formula; space group; method; remark; calculated band gap [eV]
Rb3Nd2SmO6; C2/m; HSE06; 4f levels left out; 4.86
monoclinic SrTeSe2; Pm; r²SCAN+rVV10; -; 0.93
rhombohedral SnRb2Te3O12; R-3m; HSE06; -; 2.79
triclinic C17H10ClN3O2; P-1; HSE06; -; 3.00
Ag3SnP7; P21/m; HSE06; -; 1.09
Cd(VO)2(PO4)2; P21/c; HSE06; -; 3.55
superfluorous phase B (Mg10Si3O14F4); -; HSE06; -; 6.96
orthorhombic PbCaRbF7; Cmcm; HSE06; -; 5.14